Relaxed structures from a DFT study of the In vacancy at the P core of the perfect 60° dislocation in InP (F-43m)

They can include metastable forms and reference structures, such as a clean host or a free molecule. Learned potentials proposed many of the starting structures, and made any amorphous part.

The defect in the dipole's cell (In287P288, charge +1), relaxed in r2SCAN:
575
Lattice="19.6787 -20.5315 -0.9592 23.5939 20.5315 0.4259 0 0 16.707" pbc="T T T"
P 25.754 -0.47 -0.326
P 23.933 -3.844 -0.053
In 19.023 -2.996 -0.092
P 16.682 -3.902 -0.047
In 26.344 -2.986 -0.046
P 21.719 -7.256 0.117
P 29.096 -7.179 0.147
In 24.12 -6.404 0.094
P 31.582 -3.562 0.097
P 21.527 -17.537 0.187
In 16.816 -16.698 0.25
In 23.975 -16.659 0.178
P 24.142 -14.092 0.212
In 19.347 -13.246 0.244
In 26.579 -13.246 0.236
P 19.386 -10.691 0.242
P 26.647 -10.663 0.196
In 21.779 -9.815 0.191
In 29.079 -9.788 0.232
In 16.912 -6.44 0.181
In 31.525 -6.216 0.199
In 12.206 -3.544 0.201
P 16.961 -14.15 0.314
In 14.644 -9.925 0.343
P 14.587 -7.41 0.314
In 34.214 -2.889 0.404
P 11.589 -1.001 0.387
P 12.242 -10.717 0.507
In 9.837 -6.679 0.616
P 42.184 -0.476 0.56
In 37.482 0.432 0.6
P 7.411 -7.357 0.738
P 35.008 -0.414 0.682
P 9.828 -4.185 0.769
P 38.007 2.95 0.754
In 5.349 -2.952 0.854
In 33.452 4.061 0.93
In 35.859 7.3 0.871
P 33.443 6.565 0.987
P 5.955 -0.432 1.056
In 1.37 0.457 1.069
In 8.374 0.458 1.109
P 31.094 3.176 1.062
In 31.019 10.661 1.084
P 9.182 2.915 1.198
In 28.662 7.339 1.165
P 28.619 9.862 1.193
In 11.762 3.647 1.349
P 11.769 6.274 1.295
P 26.31 6.414 1.301
In 14.195 7.222 1.344
P 14.214 9.832 1.272
P 21.494 9.81 1.341
In 16.656 10.675 1.332
In 23.895 10.686 1.298
P 23.96 13.243 1.33
P 16.737 13.258 1.328
In 26.354 14.143 1.27
In 26.444 3.87 1.359
P 19.12 6.392 1.397
In 21.529 7.25 1.375
In 19.187 14.091 1.361
P 19.422 16.653 1.423
P 26.539 16.698 1.353
In 21.884 17.539 1.418
P 16.86 2.955 1.489
P 24.1 2.954 1.479
In 19.273 3.831 1.496
P 14.989 -0.551 1.66
P 22.133 -0.465 1.741
P 29.321 -0.418 1.726
In 17.337 0.414 1.681
In 24.506 0.421 1.724
P 20.266 -3.854 2.028
In 22.65 -2.993 2.004
In 31.427 0.856 2.026
P 27.683 -3.797 2.079
In 15.586 -3.063 2.068
In 30.125 -2.89 2.125
P 25.38 -7.237 2.194
In 20.493 -6.406 2.199
In 27.801 -6.373 2.218
P 17.947 -17.585 2.329
In 20.359 -16.662 2.28
P 20.528 -14.106 2.326
In 22.938 -13.227 2.297
P 22.997 -10.664 2.28
P 30.282 -10.708 2.336
In 18.193 -9.833 2.334
In 25.413 -9.808 2.275
P 18.118 -7.283 2.274
P 32.739 -7.154 2.312
P 13.371 -4.187 2.326
In 15.817 -13.267 2.415
P 15.823 -10.734 2.441
In 13.433 -6.696 2.444
In 35.214 -6.385 2.453
P 35.404 -3.808 2.499
In 11.055 -9.935 2.627
In 37.925 -2.995 2.555
In 41.035 0.42 2.646
P 11.028 -7.424 2.704
P 11.466 -0.934 2.713
P 38.581 -0.49 2.679
In 6.278 -6.481 2.834
In 8.685 -3.219 2.808
In 34.059 0.679 2.815
P 6.308 -3.937 2.943
In 36.955 3.916 2.856
P 37.016 6.441 2.945
P 34.562 3.16 2.997
P 9.352 -0.724 3.147
In 32.262 7.364 3.093
P 2.485 -0.432 3.173
In 4.946 0.476 3.203
P 5.48 3.005 3.237
In 29.917 4.041 3.163
P 29.87 6.549 3.242
P 32.222 9.875 3.161
In 7.974 3.818 3.283
P 8.104 6.395 3.296
In 27.448 10.709 3.294
In 13.012 10.758 3.344
P 15.456 6.382 3.45
In 10.562 7.212 3.364
In 25.118 7.272 3.395
P 17.871 9.813 3.427
P 25.07 9.821 3.382
In 20.295 10.665 3.431
P 20.377 13.23 3.447
P 27.474 13.247 3.351
In 22.796 14.106 3.429
P 13.12 2.9 3.485
P 27.644 3.008 3.453
P 22.736 6.39 3.467
In 17.887 7.241 3.477
P 23.032 16.663 3.501
In 25.454 17.582 3.47
In 13.624 0.385 3.594
P 20.513 2.964 3.604
In 15.58 3.806 3.551
In 22.897 3.838 3.558
P 18.538 -0.463 3.822
P 25.751 -0.471 3.845
In 20.917 0.424 3.815
In 28.071 0.497 3.773
P 23.929 -3.846 4.118
In 19.076 -2.988 4.117
In 26.341 -2.987 4.129
P 16.731 -3.885 4.209
In 12.049 -3.283 4.229
P 21.719 -7.258 4.294
P 29.098 -7.178 4.325
In 24.121 -6.406 4.271
P 31.584 -3.561 4.276
P 21.519 -17.535 4.364
In 16.818 -16.7 4.429
In 23.963 -16.636 4.36
P 24.138 -14.076 4.389
In 19.35 -13.249 4.422
In 26.576 -13.232 4.41
P 19.387 -10.694 4.419
P 26.647 -10.653 4.373
In 21.782 -9.819 4.369
In 29.081 -9.786 4.409
In 16.927 -6.437 4.366
In 31.526 -6.214 4.377
P 16.962 -14.149 4.496
In 14.652 -9.918 4.556
P 14.597 -7.395 4.561
In 34.219 -2.888 4.582
P 12.255 -10.726 4.699
P 42.147 -0.475 4.734
In 9.851 -6.576 4.796
In 37.494 0.433 4.78
P 7.436 -7.309 4.911
P 9.769 -4.039 4.903
P 35.019 -0.414 4.861
P 38.008 2.954 4.934
In 5.39 -2.939 5.08
In 33.452 4.06 5.109
In 35.864 7.29 5.054
In 1.31 0.466 5.241
P 31.094 3.177 5.24
P 33.445 6.565 5.166
P 6.17 -0.449 5.26
In 28.672 7.357 5.345
In 31.038 10.696 5.265
In 8.709 0.421 5.387
P 9.245 2.935 5.381
P 14.218 9.842 5.449
P 28.637 9.884 5.37
In 26.452 3.88 5.538
P 11.781 6.298 5.475
P 26.321 6.425 5.479
In 14.206 7.236 5.525
P 21.494 9.809 5.519
In 16.659 10.682 5.51
In 23.894 10.687 5.478
P 23.966 13.245 5.511
P 16.737 13.262 5.505
In 19.187 14.092 5.538
In 26.362 14.145 5.458
P 26.573 16.7 5.547
In 11.805 3.685 5.555
P 19.116 6.384 5.575
In 21.524 7.247 5.553
P 19.416 16.653 5.6
In 21.876 17.535 5.595
P 16.845 2.955 5.668
P 24.109 2.961 5.658
In 19.266 3.819 5.676
P 14.79 -0.537 5.787
In 17.206 0.398 5.838
P 22.165 -0.463 5.927
P 29.315 -0.418 5.903
In 24.53 0.43 5.906
P 20.29 -3.852 6.228
In 22.671 -2.991 6.189
In 31.426 0.853 6.194
P 27.679 -3.798 6.255
In 15.472 -3.047 6.256
In 30.122 -2.889 6.3
P 25.379 -7.239 6.374
In 20.499 -6.406 6.379
In 27.8 -6.373 6.396
P 17.95 -17.585 6.509
In 20.362 -16.665 6.463
P 20.532 -14.107 6.507
In 22.942 -13.229 6.485
P 22.998 -10.665 6.461
P 30.283 -10.704 6.514
In 18.199 -9.833 6.512
In 25.415 -9.812 6.457
P 18.126 -7.285 6.455
P 32.74 -7.152 6.49
P 13.162 -3.965 6.454
In 15.817 -13.264 6.597
P 15.829 -10.732 6.639
In 13.372 -6.505 6.61
In 35.216 -6.384 6.632
P 35.407 -3.807 6.678
In 37.929 -2.994 6.736
In 11.058 -9.897 6.795
In 41.044 0.418 6.842
P 11.012 -7.382 6.869
P 38.587 -0.489 6.863
In 6.312 -6.449 7.032
In 34.057 0.68 6.988
In 36.954 3.919 7.037
P 6.418 -3.904 7.141
In 8.823 -3.175 7.119
P 37.017 6.444 7.132
P 34.561 3.161 7.176
P 2.46 -0.432 7.307
In 4.906 0.481 7.285
In 29.921 4.046 7.342
In 32.267 7.377 7.27
P 32.229 9.89 7.337
P 5.483 3.004 7.394
P 29.876 6.555 7.419
In 7.977 3.836 7.453
P 8.105 6.408 7.461
In 10.565 7.218 7.548
In 27.46 10.724 7.473
In 13.013 10.76 7.523
P 27.504 13.265 7.531
P 9.588 -0.727 7.59
P 27.648 3.012 7.632
P 15.457 6.386 7.63
P 22.74 6.394 7.644
In 25.121 7.279 7.572
P 17.871 9.815 7.604
P 25.08 9.829 7.559
In 20.295 10.666 7.609
P 20.376 13.23 7.623
In 22.795 14.106 7.607
In 25.449 17.578 7.643
P 13.132 2.876 7.671
In 15.571 3.809 7.736
In 22.896 3.839 7.734
In 17.888 7.243 7.655
P 23.028 16.662 7.675
P 20.512 2.967 7.782
In 13.695 0.359 7.918
P 18.514 -0.455 7.955
P 25.755 -0.467 8.031
In 20.898 0.422 7.968
In 28.076 0.502 7.956
P 23.934 -3.842 8.305
In 19.033 -2.979 8.282
In 26.345 -2.985 8.309
In 24.121 -6.402 8.45
P 16.693 -3.884 8.354
P 21.532 -17.539 8.544
In 23.982 -16.665 8.54
In 21.781 -9.814 8.546
P 21.719 -7.254 8.476
P 29.097 -7.179 8.502
In 16.898 -6.431 8.528
P 31.582 -3.561 8.451
In 16.818 -16.698 8.605
P 24.147 -14.097 8.569
In 26.585 -13.252 8.596
In 19.35 -13.244 8.598
P 19.389 -10.689 8.599
P 26.65 -10.667 8.553
In 29.08 -9.789 8.588
In 31.525 -6.215 8.554
P 11.546 -0.895 8.627
P 16.965 -14.149 8.673
In 14.625 -9.844 8.714
P 14.544 -7.316 8.708
In 12.191 -3.437 8.767
In 34.214 -2.889 8.758
P 12.242 -10.69 8.878
P 42.189 -0.478 8.917
In 9.846 -6.644 9.019
P 35.01 -0.414 9.036
In 37.483 0.433 8.954
P 7.422 -7.342 9.103
P 38.009 2.951 9.109
P 9.814 -4.151 9.158
In 35.861 7.324 9.23
In 5.391 -2.964 9.259
In 33.455 4.072 9.287
P 33.448 6.578 9.345
P 5.933 -0.433 9.405
In 1.376 0.456 9.435
P 31.097 3.186 9.419
In 31.027 10.676 9.447
In 8.337 0.472 9.488
P 9.185 2.922 9.545
In 28.666 7.347 9.521
P 28.627 9.87 9.549
P 11.771 6.275 9.649
P 14.215 9.835 9.626
In 26.364 14.144 9.635
In 11.767 3.643 9.72
In 26.446 3.875 9.715
P 26.315 6.419 9.656
In 14.194 7.224 9.703
In 21.53 7.252 9.731
P 21.498 9.812 9.696
In 16.656 10.677 9.688
In 23.899 10.688 9.655
P 23.968 13.245 9.686
P 16.738 13.259 9.683
In 19.188 14.092 9.716
P 26.569 16.696 9.719
P 16.858 2.959 9.845
P 24.102 2.957 9.835
P 19.122 6.395 9.752
P 19.424 16.653 9.778
In 21.887 17.538 9.776
In 19.267 3.833 9.853
P 14.975 -0.552 9.994
In 17.303 0.408 10.04
P 22.132 -0.461 10.102
P 29.323 -0.413 10.081
In 24.505 0.424 10.081
P 20.262 -3.847 10.394
P 27.684 -3.795 10.433
In 15.412 -3.133 10.43
In 22.646 -2.989 10.361
In 31.428 0.865 10.381
P 25.381 -7.237 10.549
In 20.478 -6.401 10.55
In 30.126 -2.887 10.479
In 20.362 -16.662 10.635
P 22.999 -10.664 10.634
In 25.415 -9.809 10.629
P 18.103 -7.274 10.626
In 27.801 -6.371 10.572
P 17.951 -17.587 10.68
P 20.532 -14.106 10.679
In 22.941 -13.227 10.651
P 30.283 -10.711 10.691
In 18.188 -9.821 10.685
P 32.738 -7.154 10.666
In 15.813 -13.246 10.761
P 15.815 -10.712 10.784
In 13.407 -6.407 10.834
In 35.214 -6.385 10.807
P 35.403 -3.808 10.852
In 37.924 -2.995 10.907
P 11.434 -1.031 10.902
In 11.063 -9.86 10.996
P 13.15 -3.927 11.012
P 38.584 -0.491 11.032
In 41.038 0.418 11.001
P 11.052 -7.359 11.093
In 6.3 -6.462 11.218
In 34.06 0.682 11.167
In 36.956 3.922 11.208
P 6.419 -3.93 11.32
P 34.564 3.163 11.349
P 37.018 6.447 11.296
In 8.856 -3.265 11.37
P 9.368 -0.711 11.475
P 2.499 -0.436 11.535
In 29.92 4.054 11.519
In 32.269 7.388 11.451
P 32.238 9.899 11.519
In 4.972 0.46 11.582
P 5.49 2.994 11.597
In 7.989 3.8 11.647
P 29.878 6.562 11.597
P 8.11 6.384 11.655
In 10.566 7.207 11.72
P 25.078 9.824 11.737
In 27.458 10.716 11.654
In 13.012 10.757 11.699
P 27.494 13.252 11.71
P 13.108 2.852 11.836
P 27.648 3.014 11.808
P 15.451 6.368 11.802
P 22.738 6.391 11.822
In 17.879 7.234 11.831
In 25.119 7.275 11.75
P 17.869 9.809 11.78
In 20.293 10.663 11.785
P 20.378 13.229 11.8
In 22.798 14.106 11.783
In 25.466 17.579 11.828
In 13.495 0.275 11.913
In 15.549 3.781 11.903
In 22.892 3.837 11.913
P 23.039 16.663 11.856
P 20.508 2.963 11.958
In 28.072 0.503 12.128
P 18.516 -0.464 12.178
P 25.752 -0.467 12.2
In 20.895 0.42 12.172
P 23.929 -3.844 12.471
In 19.026 -2.994 12.472
In 26.341 -2.985 12.482
P 21.714 -7.255 12.642
In 24.116 -6.405 12.622
P 16.692 -3.886 12.554
P 31.584 -3.561 12.629
P 21.521 -17.535 12.719
In 23.967 -16.639 12.713
P 24.139 -14.078 12.743
P 26.647 -10.656 12.727
In 21.778 -9.815 12.718
P 29.098 -7.178 12.678
In 16.894 -6.425 12.722
In 31.526 -6.215 12.731
In 16.818 -16.698 12.775
P 16.962 -14.148 12.834
In 19.349 -13.244 12.772
In 26.578 -13.237 12.764
P 19.384 -10.69 12.767
In 29.081 -9.787 12.763
In 14.638 -9.875 12.891
P 14.565 -7.367 12.89
In 34.218 -2.888 12.935
P 12.254 -10.722 13.046
P 42.152 -0.476 13.089
In 37.493 0.434 13.13
In 9.899 -6.361 13.175
P 35.018 -0.414 13.212
P 7.505 -7.266 13.274
P 10.276 -3.878 13.308
P 38.009 2.954 13.282
In 5.421 -2.965 13.429
In 35.863 7.3 13.402
In 33.452 4.062 13.46
P 33.446 6.565 13.518
P 6.216 -0.474 13.63
In 1.318 0.465 13.597
P 31.095 3.176 13.591
In 31.063 10.742 13.621
In 8.796 0.379 13.749
In 28.679 7.373 13.698
P 28.661 9.902 13.725
P 9.259 2.917 13.754
P 11.784 6.289 13.83
P 26.328 6.432 13.833
P 14.218 9.837 13.802
In 23.893 10.684 13.83
In 26.364 14.143 13.809
In 11.809 3.671 13.894
In 26.452 3.886 13.89
P 19.109 6.373 13.927
In 14.206 7.229 13.874
In 21.517 7.241 13.906
P 21.492 9.804 13.872
In 16.658 10.679 13.862
P 23.967 13.242 13.864
P 16.736 13.259 13.858
In 19.185 14.091 13.89
P 26.59 16.696 13.9
In 21.873 17.536 13.943
P 16.829 2.932 14.016
P 24.11 2.963 14.01
In 19.247 3.805 14.027
P 19.414 16.652 13.951
P 14.738 -0.582 14.127
In 17.142 0.361 14.185
P 22.16 -0.463 14.278
P 29.315 -0.418 14.255
In 24.524 0.431 14.258
In 22.664 -2.992 14.538
In 31.426 0.852 14.546
P 12.982 -4.034 14.606
P 20.287 -3.855 14.567
P 27.679 -3.798 14.607
In 15.297 -3.145 14.57
P 25.377 -7.238 14.724
In 20.491 -6.407 14.728
In 27.798 -6.373 14.747
In 30.122 -2.89 14.653
In 20.359 -16.662 14.813
In 22.938 -13.226 14.833
P 22.994 -10.663 14.811
In 25.412 -9.81 14.807
P 18.121 -7.287 14.801
P 32.74 -7.154 14.843
P 17.947 -17.582 14.858
P 20.528 -14.105 14.857
In 15.818 -13.274 14.935
P 30.283 -10.707 14.867
In 18.196 -9.832 14.862
P 15.832 -10.746 14.955
In 13.385 -6.474 14.982
In 35.215 -6.385 14.985
P 35.406 -3.808 15.031
In 11.05 -9.896 15.137
In 37.927 -2.994 15.088
P 11.02 -7.399 15.203
P 38.585 -0.489 15.214
In 41.04 0.42 15.191
In 8.887 -3.315 15.318
In 34.056 0.678 15.339
In 6.309 -6.452 15.364
In 36.954 3.914 15.386
P 6.44 -3.915 15.502
P 34.561 3.158 15.526
P 37.017 6.438 15.476
In 4.932 0.471 15.629
In 32.263 7.37 15.619
P 2.474 -0.434 15.661
P 5.484 3 15.748
In 29.919 4.042 15.692
P 32.225 9.878 15.689
In 7.978 3.829 15.805
P 8.104 6.403 15.817
P 29.872 6.549 15.771
In 27.459 10.72 15.821
In 10.564 7.214 15.895
In 25.118 7.276 15.922
P 25.079 9.825 15.91
In 13.013 10.757 15.875
P 27.501 13.259 15.884
P 9.637 -0.835 16.014
P 13.121 2.841 16.028
P 27.645 3.009 15.983
P 15.451 6.369 15.982
P 22.736 6.389 15.995
In 17.882 7.233 16.006
P 17.867 9.807 15.956
In 20.291 10.662 15.96
P 20.372 13.227 15.975
In 22.791 14.104 15.956
P 23.021 16.661 16.023
In 25.438 17.581 15.976
P 20.506 2.96 16.13
In 15.562 3.788 16.081
In 22.891 3.835 16.085
P 18.501 -0.47 16.296
In 13.682 0.317 16.264
In 20.886 0.413 16.316
In 28.074 0.5 16.307
